With HSE06, we obtain for SnWO3F2 (P1) a calculated energy gap of 3.43 eV.

With HSE06, we obtain for SmTaO4 (P21/c) (remark: 4f levels left out) a calculated energy gap of 5.28 eV. As measured, SmTaO4 (C2/c) has an optical gap of 3.68 eV (diffuse reflectance).